r2SCAN+rVV10 with HSE06 band edges predicts that trigonal TiTe2(0001) deposited on rhombohedral CrI3(0001) (remark: this method failed a lab check: a barrier's change between two metals on one substrate) has an electron barrier of 0.51 eV and a hole barrier of 0.97 eV.
r2SCAN+rVV10 with HSE06 band edges predicts that Im-3m Mo(110) on P-3m1 SrMg2Sb2(0001) (remark: this method failed a lab check: a barrier's change between two metals on one substrate) has an electron barrier of 0.11 eV and a hole barrier of 1.18 eV.
r2SCAN with HSE06 band edges gives a VPt contact on O-terminated diamond(111) (remark: this method failed its lab check) an electron barrier of 3.44 eV and a hole barrier of 1.86 eV.
r2SCAN with HSE06 band edges gives Ti5Si3 on Si(001) (remark: this method failed its lab check) an electron barrier of 0.26 eV and a hole barrier of 0.86 eV.
r2SCAN+rVV10 with HSE06 band edges predicts that tetragonal WSi2(110) deposited on orthorhombic PdS2(001) (remark: this method failed a lab check: a barrier's change between two metals on one substrate) has an electron barrier of 0.43 eV and a hole barrier of 0.48 eV.
r2SCAN with HSE06 band edges gives a MoB contact on Ge(110) (remark: this method failed its lab check) an electron barrier of 0.45 eV and a hole barrier of 0.20 eV.
r2SCAN with hybrid band edges predicts that a film of a-Al2O3 on InGaSb2 (remark: a learned potential made the glass; this method failed its lab check) has an electron barrier of 3.011 eV and a hole barrier of 4.119 eV.
r2SCAN with HSE06 band edges gives a Nb3Ga contact on Si(111) (remark: this method failed its lab check) an electron barrier of 0.30 eV and a hole barrier of 0.82 eV.
r2SCAN with hybrid band edges predicts that a film of a-Sm0.9Si0.1O1.55 on 4H-SiC (remark: a learned potential made the glass; this method failed a lab check: barrier for electrons; 4f levels left out) has an electron barrier of 0.27 eV.
r2SCAN meta-GGA predicts that Te in place of N at the interface of ZrB2(0001) on GaN(0001) (2.85×10¹⁴ per cm²) (remark: the cell has a built-in field; a lone dopant may differ; an idealized interface; this method failed its lab check on Si and Ge) has an electron barrier of 0.46 eV and a hole barrier of 1.89 eV.
r2SCAN with hybrid band edges predicts that a film of a-Al0.6Mg0.4O1.3 on SiGe (remark: a learned potential made the glass; this method failed its lab check) has an electron barrier of 2.269 eV and a hole barrier of 3.703 eV.
r2SCAN+rVV10 with HSE06 band edges gives cubic CuS2(110) deposited on cubic ScPdSb(110) (remark: this method failed a lab check: a barrier's change between two metals on one substrate) an electron barrier of 0.59 eV and a hole barrier of -0.19 eV.
r2SCAN+rVV10 with HSE06 band edges predicts that orthorhombic Ru4Si3(001) deposited on rhombohedral NaScO2(10-14) (remark: this method failed a lab check: a barrier's change between two metals on one substrate) has an electron barrier of 2.04 eV and a hole barrier of 3.75 eV.
r2SCAN+rVV10 with HSE06 band edges predicts that tetragonal NbAs(101) deposited on rhombohedral TiNb3O6(10-11) (remark: this method failed a lab check: a barrier's change between two metals on one substrate) has an electron barrier of 0.60 eV and a hole barrier of 0.75 eV.
r2SCAN+rVV10 with HSE06 band edges predicts that orthorhombic Ag3Sn(100) deposited on tetragonal MgGeP2(110) (remark: this method failed a lab check: a barrier's change between two metals on one substrate) has an electron barrier of 0.94 eV and a hole barrier of 1.14 eV.
r2SCAN+rVV10 with HSE06 band edges predicts that tetragonal ZrH2(101) deposited on tetragonal PbTiO3(100) (remark: this method failed a lab check: a barrier's change between two metals on one substrate) has an electron barrier of 0.25 eV and a hole barrier of 2.61 eV.